DFT results

Formula  System  Functional  Lowest Wiberg bond order from Cu to the ligand's O  Highest Wiberg bond order from Cu to the ligand's O  Cu–O(water) Wiberg bond order
[Cu(HO2)3(H2O)]− in water  square planar, doublet, ligand bound by 3 O, protonated at O ×3; ligand, in any protonation state: peroxide  ωB97M-V/SMD//B3LYP-D4 with no outer waters  0.26  0.30  0.15